According to rev-vdW-DF2//r²SCAN+rVV10, the removal of one surface atom as H2O(g) on initially bare α-MoO3(010), after adsorbing 7.0 HF per nm² (1.29 nm² cell) (remark: not checked against measurements; a rebuilt layer, which a real surface needn't reach; an upper bound; the slab may be too thin) has a removal energy (at the easiest site found, with any ligands taken from the surface) of 0.73 eV.

According to RPBE//rev-vdW-DF2, the reaction cyclo[C(CC)CHCHC(CH2)CHCH]* + O* → cyclo[C(CC)CHCHC(CH)CHCH]* + OH* on Ru(0001) has an activation barrier from the separately adsorbed reactants of 1.64 eV.

At the HSE06 level, Zn_Ga in indium gallium zinc oxide (InGaZnO4) [#10] (Ga and Zn ordered in rows, charge 0, spin 1/2, about Cs symmetry, nucleus: O with 3 Zn at 1.98 to 1.99 Å and 1 Ga at 2.00 Å, 2.62 Å from the atom with the most spin) shows an isotropic ¹⁷O hyperfine coupling a of -10.8 MHz, an axial ¹⁷O hyperfine coupling b (A∥ = a + 2b) of -14.6 MHz, a quadrupole coupling eQVzz/h of ¹⁷O of -2.03 MHz, a field-gradient asymmetry η of 0.44, a net spin on the atom (in its Voronoi cell) of 0.083 electrons and a net s spin on the atom (in its PAW sphere) of 0.002 electrons.

At the r2SCAN level, Ta_Zn in B4 zinc monoxide (charge state +3) (remark: such values missed their lab check) shows an initial-state O 1s binding-energy shift from the perfect crystal (one atom 1.9 Å from the defect's centre, the lower in value of 2 sorts there) of 2.12 eV, an initial-state O 1s binding-energy shift from the perfect crystal (mean over 3 atoms 1.9 Å from the defect's centre, the higher in value of 2 sorts there) of 2.20 eV and an initial-state O 1s binding-energy shift from the perfect crystal (one atom 2.2 Å from the defect's centre) of 1.63 eV.

According to PBE0-D3(BJ)//ωB97X-D3(BJ), the gas-phase ion-pair formation e⁻ + BMeBr2 → BMeBr⁺ + Br⁻ + e⁻ (remark: not checked against measurements) has a thermochemical threshold energy at 0 K of 7.78 eV.

At the r2SCAN level, a Si dangling bond (backed by three Si, a centre of the Pb family) near the interface of Si2N2O layer on Si(001) (0.8 Å into the Si from interface 1, total charge +1, reaction: Si-H + H on an anion → bare Si + H2) (remark: one path at one site in one model; only H's modes are counted; the same calculation in HSE06 missed its lab check) shows a zero-point correction to the forward barrier (with hydrogen) of -0.141 eV, a zero-point correction to the forward barrier (with deuterium) of -0.100 eV, a zero-point correction to the reverse barrier (with hydrogen) of -0.021 eV, a zero-point correction to the reverse barrier (with deuterium) of -0.015 eV, a zero-point correction to the reaction energy (with hydrogen) of -0.120 eV and a zero-point correction to the reaction energy (with deuterium) of -0.085 eV.

At the HSE06 level, Bi_Ta in B-ditantalum pentoxide [#15] shows a distance from the Bi atom to its nearest neighbour, O (charge +2) of 1.97 Å, a displacement of the Bi atom from the lattice site (charge +2) of 0.27 Å, a distance from the Bi atom to its nearest neighbour, O (charge +1) of 2.02 Å, a displacement of the Bi atom from the lattice site (charge +1) of 0.16 Å, a distance from the Bi atom to its nearest neighbour, O (charge 0) of 1.98 Å and a displacement of the Bi atom from the lattice site (charge 0) of 0.04 Å.

At the TASK on r²SCAN geometries level, Si-doped GaAs (F-43m, 8.1×10²⁰ cm⁻³, 3.7% of Ga sites substituted) (without spin-orbit coupling, periodic arrangement of neutral dopant atoms, undoped bulk r2SCAN cell dimensions) (remark: not checked against measurements) shows a Fermi level above the conduction band edge (undoped host with as many electrons in rigid bands) of 0.693 eV and a density of states at the Fermi level (undoped host with as many electrons in rigid bands) of 3.7e+21 per eV per cm³.

At the r2SCAN level, S_Si in 4H-carborundum (quasi-cubic (k) Si site, total magnetic moment 0 μB for q = 0 and 1 μB for q = -1, metastable configuration for q = 0) (remark: this method missed its lab check) shows a transition level above valence band (0/-1) of 2.36 eV and a transition level below conduction band (0/-1) of 0.25 eV.

At the B3LYP-D4/C-PCM level, the first transition state in the aqueous cleavage of the Si-O bond of Si(CH3)3-OSiH3 (a cluster model of a low-k organosilicate) by NH3 (3 further explicit waters, etchant at 1 mol/L, associative path; at this point: Si-N forms) shows a Si-O distance (bond to the leaving group) of 1.753 Å, a magnitude of the imaginary frequency of 82 cm-1, a Si-N distance (forming bond) of 2.704 Å and an angle between the forming bond and the bond to the leaving group of 179 degrees.

According to r²SCAN+rVV10, monoclinic (P21/c) ZrO2 with Ti on 6.25% of the cation sites (clamped to the polar phase's (111) plane at 0% biaxial strain, in its own lowest orientation, one quasi-random Zr30Ti2O64 cell) (remark: the monoclinic phase is strongly distorted) has a density of 5.672 g/cm³ and an effective polar phonon frequency of 290 cm-1.

At the scalar-relativistic ωB97M-V level, a pair of neutral Te and Tl atoms in vacuum (state: lowest found, energy reference: free atoms) (remark: not checked against measurements) shows an interaction energy (0.4 Å apart) of 9006.7 eV, an interaction energy (0.45 Å apart) of 6320.8 eV, an interaction energy (0.5 Å apart) of 4595.4 eV, an interaction energy (0.6 Å apart) of 2591.4 eV, an interaction energy (0.7 Å apart) of 1508.6 eV and an interaction energy (0.8 Å apart) of 914.4 eV.

At the PBE0-D3(BJ)/SMD//B3LYP-D4 with 12 explicit outer waters level, the aqueous ligand exchange [La(H2O)9]³⁺ + SO4²⁻ → [La(SO4)(H2O)7]⁺ + 2 H2O (ligand, in any protonation state: sulfate) (remark: the same calculation in ωB97M-V/SMD missed its lab check; the method's mean absolute error on like measurements is 2.2 log units) shows a log10 of the binding constant at 25 °C of 5.7.

According to LDA, (La, Sc) co-substituted perovskite CaTiO3 (2 La on Ca sites and 2 Sc on Ti sites per 8 formula units) (single-domain crystal at 0 K modeled by one zero-stress SQS, strain held fixed, space group P1, pseudocubic lattice constants a ≤ b ≤ c) (remark: the same calculation in r2SCAN+rVV10 missed its lab check; the perovskite cell's tilts and polarity may come from its cation order; functionals disagree on how polar it is; the cell is polar, so this may be a frozen ferroelectric's response; r2SCAN+rVV10 overestimates undoped CaTiO3's permittivity) has a permittivity between fields of ±1 MV/cm (along a) of 151, a polarization induced by 1 MV/cm (along a, in the stiffer sense) of 12.45 μC/cm², an energy density stored at 1 MV/cm (along a, in the stiffer sense) of 4.31 J/cm³, a polarization induced by 1 MV/cm (along a, in the softer sense) of 14.04 μC/cm² and an energy density stored at 1 MV/cm (along a, in the softer sense) of 4.39 J/cm³.

At the HSE06 level, Se_O in m-hafnium(IV) oxide (on O bonded to 3 Hf at 2.08 Å on average, magnetization 0 μB per cell at charge +6 and 1 μB per cell at charge +5, not the lowest-energy form at charge +5) (remark: it has rearranged away from the named sites; one charge is never the lowest (negative U); an unsure charge correction; such energies were too low in their lab check) shows a vertical emission energy if radiative (electron capture at charge +6) of 2.41 eV.

At the B2GP-PLYP-D3(BJ)//ωB97X-D3(BJ) level, the gas-phase dissociative ionization e⁻ + CH2=CMeCOOMe → CH3C(CH2)CO2⁺ (as loosely held pieces) + CH3 + 2 e⁻ (parent molecule: methyl methacrylate) (remark: this method's mean absolute error is over its lab check's limit) shows a thermochemical threshold energy at 0 K of 12.63 eV.